Simulation summary

With r2SCAN ΔSCF on r2SCAN+rVV10 geometries, we obtain for a C atom (in C3H8N; bonded to 3 H and N; one of 2 alike) of reacted Hf(NEtMe)4 (split into C6H16HfN2 (on O and Si) and 2 × C3H8N (on Si)) on dehydrated amorphous SiO$_2$ surface exposing strained silicon atoms and bearing 1.4 free OH groups per square nanometer (adsorbate coverage of 0.69 per nm²) (remark: its lab check passed, but had no case like this; one small patch, and a learned potential made the glass; the surface is metastable, as it has a lower form; other products may be lower) a C 1s core-level binding energy (CLBE, from the surface's pre-adsorption vacuum level, aligned to one measured peak) of 290.90 eV.